Computed values

1. bare (101) surface of anatase TiO2, F atom (in F3Si; bonded to Si; one of 2 alike) of reacted SiF4 (split into F3Si (on O and Ti) and F (on Ti)), surface coverage 0.86 nm⁻²: r2SCAN ΔSCF on r2SCAN+rVV10 geometries (remark: not checked against measurements; other products may be lower) core-level F 1s binding-energy shift (relative to F bonded to Si in gaseous SiF4) -2.05 eV, initial-state part of the F 1s shift (relative to F bonded to Si in gaseous SiF4) -0.56 eV, final-state (screening) part of the F 1s shift (relative to F bonded to Si in gaseous SiF4) -1.49 eV
2. amorphous HfO2 surface with F at an areal density of 6.7 atoms/nm², F atom (bonded to Mo; one of 3 alike) of intact adsorbed MoF6, surface coverage 0.84 nm⁻²: HSE06 ΔSCF on r2SCAN+rVV10 geometries (remark: not checked against measurements; one small patch, and a learned potential made the glass; the surface is metastable, as it has a lower form; a bond of the surface opens; less sure, as electrons probably drifted into a level that the hole pulls down) core-level F 1s binding-energy shift (relative to F bonded to Mo in gaseous MoF6) -2.53 eV
3. bare (111)-oriented aluminum surface, F atom (bonded to Al of the surface; one of 3 alike) of reacted SF6 (split into F3S (with no bond to the surface) and 3 × F (on Al)), surface coverage 0.91 nm⁻²: r2SCAN ΔSCF on r2SCAN+rVV10 geometries (remark: not checked against measurements; other products may be lower) core-level F 1s binding-energy shift (relative to F bonded to S in gaseous SF6, after adding the adsorbate-free surface's work function) -6.94 eV, initial-state part of the F 1s shift (relative to F bonded to S in gaseous SF6, after adding the adsorbate-free surface's work function) -3.66 eV, final-state (screening) part of the F 1s shift (relative to F bonded to S in gaseous SF6, after adding the adsorbate-free surface's work function) -3.28 eV
4. NH-terminated TiN(111) (1 ML of NH on the sites of the next N layer), F atom (bonded to Hf; accepting an H bond from N; one of 4 alike) of intact adsorbed HfF4, surface coverage 1.08 nm⁻²: PBEsol ΔSCF on r2SCAN+rVV10 geometries (remark: not checked against measurements; an idealized termination) core-level F 1s binding-energy shift (relative to F bonded to Hf in gaseous HfF4, after adding the adsorbate-free surface's work function) -6.36 eV
5. AlN(10-10), with one NH2 on each top Al and one H on each top N, F atom (bonded to W; one of 6 alike) of intact adsorbed WF6, coverage 1.08 per nm²: PBEsol ΔSCF on r2SCAN+rVV10 geometries (remark: not checked against measurements; at best metastable, as a reacted form is lower; a bond of the surface opens) core-level F 1s binding-energy shift (relative to F bonded to W in gaseous WF6) -4.97 eV
6. amorphous Si3N4 terminated with 4.3 F and 4.3 NH per nm², F atom (in F5W; bonded to W; one of 5 alike) of reacted WF6 (split into F5W (on N) and F (on Si)), surface coverage 0.86 nm⁻²: r2SCAN ΔSCF on r2SCAN+rVV10 geometries (remark: not checked against measurements; one small patch, and a learned potential made the glass; the surface is metastable, as it has a lower form; other products may be lower; less sure, as electrons probably drifted into a level that the hole pulls down) core-level F 1s binding-energy shift (relative to F bonded to W in gaseous WF6) -2.69 eV, final-state (screening) part of the F 1s shift (relative to F bonded to W in gaseous WF6) -1.38 eV
7. bare GaN(10-10), F atom (bonded to Xe, and to Ga of the surface) of intact adsorbed XeF2, coverage 1.01 per nm²: PBEsol ΔSCF on r2SCAN+rVV10 geometries (remark: not checked against measurements; at best metastable, as a reacted form is lower; less sure, as electrons probably drifted into a level that the hole pulls down) core-level F 1s binding-energy shift (relative to F bonded to Xe in gaseous XeF2) -1.86 eV
8. bare SnO2 rutile (110) surface, F atom (in F5Mo; bonded to Mo; F-Mo 1.82 Å; one of 3 alike) of reacted MoF6 (split into F5Mo (on O and Sn) and F (on Sn)), surface coverage 0.78 nm⁻²: PBEsol ΔSCF on r2SCAN+rVV10 geometries (remark: not checked against measurements; other products may be lower; less sure, as electrons probably drifted into a level that the hole pulls down) core-level F 1s binding-energy shift (relative to F bonded to Mo in gaseous MoF6) -1.35 eV
9. α-cristobalite SiO2 (101) with silanol number αOH = 4.9 nm⁻² (single silanols), F atom (bonded to Ta; F-Ta 1.87 Å; one of 4 alike) of intact adsorbed TaF5, surface coverage 0.61 nm⁻²: HSE06 ΔSCF on r2SCAN+rVV10 geometries (remark: not checked against measurements) core-level F 1s binding-energy shift (relative to F bonded to Ta in gaseous TaF5, a mean over 5 such atoms) -1.52 eV
10. bare RuAl(110) surface, F atom (bonded to Al and Ru of the surface) of reacted SF4 (split into FS (on Ru), F (on Al) and 2 × F (on Al and Ru)), surface coverage 1.00 nm⁻²: PBEsol ΔSCF on r2SCAN+rVV10 geometries (remark: not checked against measurements; other products may be lower) core-level F 1s binding-energy shift (relative to F bonded to S in gaseous SF4, a mean over 4 such atoms, after adding the adsorbate-free surface's work function) -4.86 eV
11. bare NiAl(110) surface, F atom (in C4F4; bonded to C; F-C 1.37 Å; one of 2 alike) of reacted hexafluorobutadiene (split into 2 × F (on Al) and C4F4 (on Al and Ni)), surface coverage 1.08 nm⁻²: r2SCAN ΔSCF on r2SCAN+rVV10 geometries (remark: not checked against measurements; other products may be lower) core-level F 1s binding-energy shift (relative to F bonded to C in gaseous C4F6, a weighted mean over 6 such atoms, after adding the adsorbate-free surface's work function) -3.80 eV, initial-state part of the F 1s shift (relative to F bonded to C in gaseous C4F6, a weighted mean over 6 such atoms, after adding the adsorbate-free surface's work function) -0.89 eV, final-state (screening) part of the F 1s shift (relative to F bonded to C in gaseous C4F6, a weighted mean over 6 such atoms, after adding the adsorbate-free surface's work function) -2.91 eV
12. pristine (10-10)-oriented slab of wurtzite-phase ZnO, F atom (in FN; bonded to N) of reacted NF3 (split into FN (on O) and 2 × F (on Zn)), surface coverage 0.75 nm⁻²: PBEsol ΔSCF on r2SCAN+rVV10 geometries (remark: not checked against measurements; other products may be lower; less sure, as electrons probably drifted into a level that the hole pulls down) core-level F 1s binding-energy shift (relative to F bonded to N in gaseous NF3) -4.15 eV
13. bare amorphous Al2O3, F atom (bonded to W; one of 4 alike) of intact adsorbed WF6, coverage 0.90 per nm²: r2SCAN ΔSCF on r2SCAN+rVV10 geometries (remark: not checked against measurements; one small patch, and a learned potential made the glass; partly dissociated, with a bond stretched by over 18%; at best metastable, as a reacted form is lower; less sure, as electrons probably drifted into a level that the hole pulls down) core-level F 1s binding-energy shift (relative to F bonded to W in gaseous WF6) -1.69 eV, final-state (screening) part of the F 1s shift (relative to F bonded to W in gaseous WF6) -0.99 eV